Simulation summary

[rev-vdW-DF2] reaction Sc(N(CH3)2)3* → Sc(N(CH3)2)2* + N(CH3)2* on Al/Sc-terminated Al3Sc(111) precovered with 3.4 CH3CH(CH2)CH3 per nm², 2.03 nm² cell (remark: this method missed its lab check on clean surfaces' barriers; the saddle has no imaginary mode on a rigid slab): forward activation barrier from the adsorbed reactant = 1.42 eV, transition-state energy relative to the gas-phase reactant = 0.61 eV
[HISS] S on Si's site near the interface of pseudomorphic Si0.75Ge0.25 on Si(001), 2.1 Å into the Si0.75Ge0.25 from interface 1, at a site bonded to 4 Si (remark: one site in one model; shallow levels aren't counted): q(EF = E_VBM), Si₀.₇₅Ge₀.₂₅ = 2 e, stable charge state for the Fermi level at the Si₀.₇₅Ge₀.₂₅ conduction band minimum = 0.00 e
[G0W0@ωB97X-D3(BJ)//ωB97X-D3(BJ)] gaseous EtPO3H2, name: ethylphosphonic acid: binding energy of the occupied level numbered 13 from the HOMO, degenerate sets counted once = 18.7 eV
[r2SCAN+rVV10] perovskite KNbO3, (110) film at -2% biaxial strain, space group Amm2 (remark: not checked against measurements): average K bond length = 2.803 Å, smallest nearest-neighbor distance around K = 2.757 Å, effective coordination number of K = 11.8, largest deviation of K from its ideal lattice site = 0.10 Å, average Nb bond length = 1.961 Å, smallest nearest-neighbor distance around Nb = 1.880 Å
[harmonic transition-state theory on RPBE//rev-vdW-DF2] surface reaction SiCl₂_ad → SiCl_ad + Cl_ad on Si-terminated Mo₃Si(110) in the presence of 14.8 coadsorbed F per nm², 1.35 nm² cell (remark: the layer has a lower arrangement that the search missed; the barrier may be too high, as the path starts above the reactants' lowest state; the surface itself rearranges; counts from the reactant's rearranged layer; the top may be too high, as its layer is in a higher form than the reactant's; may include a further rebuilding of the surface; any barrier to entering the layer is left out; only an estimate, as no saddle converged): log10 of the reactive sticking coefficient at 300 °C, neglecting site blocking by the layer = -17.7
[PBEsol on HSE06 geometries] hexagonal lanthanum(III) oxide, Ge–F defect pair (Ge_La–F_O), charge +1, spin 1/2, on the O site with 6 La at a mean 2.73 Å, about Cs symmetry, nucleus: Ge with 4 O at 1.88 to 1.93 Å, part of the defect and with the most spin (remark: this charge is never the stable one): CQ(⁷³Ge) = 17.2 MHz, Voronoi atomic spin population ρ = 0.384 electrons
[r2SCAN-D4//ωB97X-D3(BJ)] abstraction Ta(CH₃O)₅(g) + H(g) → Ta(CH₃O)₄(HCHO)(g) + H₂(g) (remark: the same calculation in ωB97M-V missed its lab check on activation energies): activation enthalpy at 298 K relative to the separated reactants on the doublet surface = -9.6 kJ mol⁻¹
[r2SCAN ΔSCF] rutile titania [P4₂/mnm, #136], Au atom occupying a Ti lattice site, charge +1, atom: O with 2 Ti at 1.98 to 2.00 Å and 1 Au at 1.99 Å, 2.0 Å from the defect (remark: such values missed their lab check): ΔEB(O 1s) relative to the perfect crystal = 0.39 eV, initial-state O 1s binding-energy shift with respect to the pristine crystal = 0.62 eV, final-state term of the O 1s CLS (referenced to the defect-free bulk) = -0.23 eV
[PBEsol ΔSCF on r2SCAN+rVV10 geometries] α-cristobalite SiO2(101) with 2.4 OSiMe3 and 2.4 OH per nm², surface O atom (bonded to H and Si, and to Al of the adsorbate; 3.4 Å below the adsorbate-free surface's top heavy atom) beside intact adsorbed AlMeCl2, coverage 0.61 per nm² (remark: its lab check passed, but had no case like this; one of several forms of this termination): BE(O 1s) relative to E_vac of the surface prior to adsorption (single-line experimental calibration) = 539.31 eV, ΔBE(O 1s) vs. the substrate peak = 2.09 eV
[optB88-vdW//rev-vdW-DF2] reaction Al(C2H5)3(g) + 1/2 [Cu(Me-amd)]2(g) → Cu(s) + Al(Me-amd)(C2H5)2(g) + C2H4(g) + 1/2 H2(g), Me-amd: N,N'-dimethylacetamidinate (remark: this method missed its lab check, putting depositions too far uphill): reaction energy without zero-point or thermal corrections = -1.18 eV, ΔrG at 200 °C, pi = 1 bar for every gas = -1.97 eV, ΔrG at 300 °C, pi = 1 bar for every gas = -2.11 eV, ΔrG at 400 °C, pi = 1 bar for every gas = -2.25 eV
[PBE0-D3(BJ) on r2SCAN+rVV10 geometries] GeSe glass, reaction Ge-Se + H2 → Ge-H + H-Se of one molecule with one Ge-Se bond, at one 2.48 Å bond picked for a low transition state, with the attacked Ge bonded to 2 Se and 2 Ge, and the leaving Se to 2 Ge at an angle of 86° to the bond (remark: not checked against measurements; a learned potential made the glass): energy of the pre-reaction complex relative to the gas-phase molecule and the bare glass = -0.03 eV
[r2SCAN-D4//ωB97X-D3(BJ)] the gas-phase oxidative addition CuI + CH3OH → CuH(CH3O)I (remark: the same calculation in ωB97M-V missed its lab check on activation energies): transition-state enthalpy relative to the separated reactants at 298 K for the triplet pathway = 194.2 kJ mol⁻¹
[r2SCAN] Ti-for-Al substitution at the NiAl(110)‖bcc-Ta(110) coincidence interface, substituting on the most open Al site, one solute atom per 0.70 nm², matched at 2:3 surface cells, rotated by 0°, Ta strained by 0.1% and 0.1% (remark: not checked against measurements; an idealized interface, with no sites tried inside the Ta): energy of the segregated solute minus that of the solute on a substitutional site in bulk NiAl = 0.15 eV
[HSE06] Al8SbAs7 [F-43m], Mn on Al's site, an ordered alloy, on the 16e site with 3 As + 1 Sb neighbours at a mean 2.49 Å (remark: this method missed its lab check on levels): ZPL (e⁻ capture at q = 0) = 1.05 eV, relaxation energy for electron capture in charge state 0 = 0.14 eV, mean phonon energy ħω for electron capture at q = 0 = 37 meV, lower limit of the Huang-Rhys parameter for electron capture at q = 0 = 3.8, classical barrier for nonradiative electron capture in the 0 charge state = 1.49 eV, Eem (radiative e⁻ capture, initial charge 0) = 0.91 eV
[BEEF-vdW on rev-vdW-DF2 geometries] bare (001) surface of the monoclinic polymorph of HfO₂, ordered monolayer of the carboxylic acid C7HF5O2 (R-COOH → RCOO* + H*, R = pentafluorophenyl, H* on a surface anion), 3.79 molecules per nm², 2 per cell (remark: not checked against measurements; the surface may rebuild to a lower form; includes a rearrangement of the surface): monolayer formation energy per molecule from the uncoated substrate and the vapor (negative values favorable) = -2.13 eV
[optB88-vdW//rev-vdW-DF2] reaction Co(CH3N(CH2)CH2CH2N(CH3)CH3)* → Co* + CH3N(CH2)CH2CH2N(CH3)CH3* on Al/Co-terminated CoAl(110) precovered with 2.2 I per nm², 0.91 nm² cell (remark: this method puts whole depositions too far uphill): ΔE_rxn (species adsorbed separately) = 0.53 eV